## amorphous Ga2O3, Ga atom (bonded to 5 O; 3.19 Å from the defect) at interstitial H (charge -1; as H on metal; nearest metals Ga at 1.6 Å, Ga at 2.8 Å, Ga at 2.9 Å, Ga at 3.0 Å and Ga at 3.2 Å)
HSE06 on r2SCAN geometries results
remark: such values missed their lab check; a learned potential made the glass; usually not the lowest form at this charge
quadrupole coupling C_Q of ⁷¹Ga: -11.7 MHz

## gaseous InClI2⁻, doublet, anion of: chlorodiiodoindium
ωB97X-D3(BJ) results
Hirshfeld charge on the In atom: 0.17 e
Hirshfeld charge on the Cl atom: -0.41 e
Hirshfeld charge on each I atom: -0.38 e
Hirshfeld spin population on the In atom: 0.61
Hirshfeld spin population on the Cl atom: 0.09
Hirshfeld spin population on each I atom: 0.15

## nickel monoaluminide (space group Pm-3m), Ti_Ni
r²SCAN results
remark: not checked against measurements; it's magnetic in only some functionals
formation energy relative to that of Ti's most stable site (extreme Ni-rich limit, where a native defect costs no energy): 2.65 eV
formation energy relative to that of Ti's most stable site (extreme Al-rich limit, where a native defect costs no energy): 0.59 eV
formation energy relative to that of Ti's most stable site (chemical potentials midway between their two extremes): 1.62 eV

## perovskite SrTiO3 with 2 interstitial H and 1 Sr vacancy in 8 formula units, lowest arrangement found, stress-free, space group Pm, pseudocubic axes a ≤ b ≤ c
GGA-PBEsol results
remark: the same calculation in PBEsol on the r2SCAN+rVV10 structure missed its lab check
optical permittivity along a: 5.91
optical permittivity along b: 5.57
optical permittivity along c: 5.66

## an O vacancy holding two H in amorphous In-Ga-Zn oxide (In:Ga:Zn = 3:1:1), mean over sites
DD-PBE0 results
remark: a learned potential made the glass; not checked against measurements; a larger cell would probably lower r2SCAN's barrier at most sites
lowest single-hop barrier (charge 0, from two H on metals to H2): 1.21 eV

## HfO2 (amorphous, 6.7 surface OH per nm²), surface Hf atom (bonded to 6 O, and to O of the adsorbate; 3.1 Å below the adsorbate-free surface's top heavy atom; one of 2 alike) beside adsorbed atomic O, adsorption density 0.84 nm⁻²
HSE06 ΔSCF on r2SCAN+rVV10 geometries results
remark: its lab check passed, but had no case like this; one small patch, and a learned potential made the glass; its calibration, in a metal, may not carry over; a bond of the surface opens; less sure for a transition metal in a compound
core-level Hf 4f7/2 binding energy (from the vacuum level of the adsorbate-free surface, calibrated to one measured line): 20.76 eV

## InGaZnO4 (amorphous, low density, 5.53 g/cm³), Zn atom (neighbours O at 1.88, 1.89 and 1.95 Å; H at 1.82 Å; nearest metal Ga at 3.09 Å; 1.82 Å from the defect) at interstitial H (charge 0; as H on metal; nearest metals Zn at 1.7 Å, Zn at 1.8 Å, Ga at 3.1 Å, Zn at 3.4 Å and Ga at 3.6 Å)
HSE06 on r2SCAN geometries results
remark: a learned potential made the glass; the structure isn't a minimum in HSE06; this form is never the stable one in HSE06
net s spin on the atom (in its PAW sphere): -0.013 electrons
net p spin on the atom (in its PAW sphere): 0.003 electrons
net d spin on the atom (in its PAW sphere): 0.042 electrons

## gas-phase conversion of SiH(CH3)3 to SiH(CH3)2(OCH3) via protonolysis by CH3OH with release of CH4
PW6B95-D3(BJ)//ωB97X-D3(BJ) results
reaction enthalpy at 298 K: -107.1 kJ/mol

## BNi6Si2 (space group P-62m), DFT-r2SCAN optimised crystal structure
r²SCAN results
mean Fermi velocity: 4.20 ×10⁵ m/s

## amorphous In-Ga-Zn oxide (In:Ga:Zn = 3:2:1), O atom (bonded to 3 In; 2.87 Å from the defect) at an O vacancy (charge 0; the missing O was bonded to 2 In and 1 Ga; nearest metals In at 1.7 Å, In at 1.8 Å, Ga at 2.4 Å, In at 3.0 Å and Ga at 3.4 Å)
HSE06 on r2SCAN geometries results
remark: such values missed their lab check; a learned potential made the glass
quadrupole coupling C_Q of ¹⁷O: 4.85 MHz

## fifth intermediate in the aqueous cleavage of the Si-N bond of SiF2-NH in the ring SiF2NH(SiH2NH)2 (a cluster model of silicon nitride) by acid hydrolysis with H3O⁺, 3 further explicit waters, etchant at 1 mol/L, associative path; at this point: adduct
ωB97M-V/SMD//B3LYP-D4 results
Si-N Wiberg bond order (bond to the leaving group): 0.43
intrinsic atomic orbital charge on the central Si: 1.94 e
intrinsic atomic orbital charge on the leaving N: -0.95 e
Si-O Wiberg bond order (new bond): 0.82

## polar orthorhombic (Pca21) ZrO2 with Zn on 3.12% of the cation sites and W on 3.12% of the cation sites, stress-free, one quasi-random Zr30ZnWO64 cell
HSE results
remark: not checked against measurements
mean optical permittivity: 4.71

## gaseous GeMe2(CF3), name: dimethyl(trifluoromethyl)germanium
binary-encounter-Bethe (BEB) theory on Hartree-Fock orbitals with an ωB97M-V threshold results
remark: not checked against measurements
total electron-impact ionization cross section at 70 eV: 12.5 Å²
total electron-impact ionization cross section at 100 eV: 12.7 Å²
total electron-impact ionization cross section at 200 eV: 10.6 Å²
total electron-impact ionization cross section at 500 eV: 6.55 Å²
total electron-impact ionization cross section at 1000 eV: 4.06 Å²

## adsorbed OH on the (211) surface of rhodium, periodic surface cell of 1.07 square nanometres
rev-vdW-DF2 results
remark: at best metastable in rev-vdW-DF2
work function (9.4 per nm²): 5.17 eV
mean Bader charge per adsorbate (9.4 per nm²): -0.41 e

## gas-phase dissociation Mo(NtBu)2F2⁺ → Mo(NtBu)2F + F⁺
ωB97M-V//ωB97X-D3(BJ) results
remark: not checked against measurements
dissociation energy at 0 K: 14.56 eV

## CH2C(C)C(CH)CH2* + O* → CH2C(C)C(C)CH2* + OH* step on the (10-15) surface of Ru
harmonic transition-state theory on RPBE//rev-vdW-DF2 results
log10 of the forward rate constant in s⁻¹ (200 °C, per site at unit coverages): -2.1
log10 of the forward rate constant in s⁻¹ (300 °C, per site at unit coverages): 0.6
log10 of the forward rate constant in s⁻¹ (400 °C, per site at unit coverages): 2.5
log10 of the backward rate constant in s⁻¹ (300 °C, per site at unit coverages): -0.7

## isolated neutral Os–Pb diatomic system, zero of energy at infinitely separated atoms, lowest electronic state obtained
scalar-relativistic CCSD(T) results
remark: not checked against measurements; lacks spin-orbit coupling, which matters here
interaction energy (1.2 Å apart): 152.6 eV
interaction energy (1.3 Å apart): 99.51 eV
interaction energy (1.4 Å apart): 64.87 eV
interaction energy (1.5 Å apart): 42.19 eV
interaction energy (1.6 Å apart): 27.31 eV
interaction energy (1.8 Å apart): 9.979 eV

## Cl at the Σ9 symmetric tilt grain boundary with [1-10] tilt axis and (221) habit plane in fcc Cu, area per solute atom of 0.77 nm²
r²SCAN results
remark: only its sign was checked against measurements
Rice-Wang change in the work of separation per solute atom (negative if embrittling) (solute at its most stable site on either fracture surface): -3.31 eV
change in the work of separation per area (solute at its most stable site on either fracture surface): -0.69 J/m²

## Cu4Ge2Hf3 (space group P-62m), DFT-r2SCAN optimised crystal structure
HSE06 + Boltzmann transport with a constant mean free path results
remark: not checked against measurements
transverse orbital magnetoresistance Δρ/ρ (averaged over three axes, with field times mean free path at 100 T nm): 2.4 %
transverse orbital magnetoresistance Δρ/ρ (averaged over three axes, with field times mean free path at 1000 T nm): 64 %
longitudinal orbital magnetoresistance Δρ/ρ (averaged over three axes, with field times mean free path at 100 T nm): 0.91 %
longitudinal orbital magnetoresistance Δρ/ρ (averaged over three axes, with field times mean free path at 1000 T nm): 13 %

## gas-phase dissociative ionization e⁻ + SeCl(OMe) → Se(OMe) + Cl⁺ + 2 e⁻
ωB97M-V//ωB97X-D3(BJ) results
remark: not checked against measurements
thermochemical threshold energy at 0 K: 15.62 eV

## Al3Li (space group Pm-3m), off-center Cl on Li's site
r²SCAN results
relaxation volume (216-site supercell): 16.4 Å³
distance from the defect atom to the nearest Al atom: 2.35 Å
displacement of the Cl defect atom from the center of its site: 1.06 Å
Bader charge of the Cl defect atom: -1.21 e

## aqueous cleavage of the As-O bond of As(OH)2-OAs(OH)2 (a cluster model of the native oxide of a III-V compound of As) by acid hydrolysis with H3O⁺, 1 M etchant, 3 more waters treated explicitly, associative channel
ωB97M-V/C-PCM//B3LYP-D4 results
remark: this method missed its lab check; in ωB97M-V/SMD it lies below a neighboring minimum, so is no barrier from that side; probably too high, as the hydronium must stay beside the bond
Gibbs energy of the first transition state relative to the separated reactants (As-O forms, 25 °C): 82.7 kJ/mol
Gibbs energy of the second transition state relative to the separated reactants (As-O breaks and H transfer, 25 °C): 65.6 kJ/mol

## interstitial Pt inside the layer in free-standing monolayer 2H-MoS2
dielectric-dependent range-separated hybrid r2SCAN results
highest stable charge: 2 e
lowest stable charge: -1 e

## gas-phase oxidative addition Ir(C2H4)Cp + CH3OH → IrH(C2H4)(CH3O)Cp
ωB97X-D3(BJ) results
activation entropy at 298 K and 1 bar (from separated reactants, singlet path): -178.6 J/(mol K)
zero-point contribution to the activation enthalpy (from separated reactants, singlet path): -0.9 kJ/mol